Simulation summary

With r²SCAN with semicore states, we obtain for a Zn atom (bonded to 4 O at 1.93 to 2.05 Å) (the highest in coupling of 3 such) in amorphous In-Zn oxide (In:Zn = 1:5) (defect-free, quenched sample 2) (remark: such values missed their lab check; a learned potential made the glass; the sign means little, as η is near 1) a ⁶⁷Zn NMR quadrupolar coupling parameter C_Q of 26.6 MHz.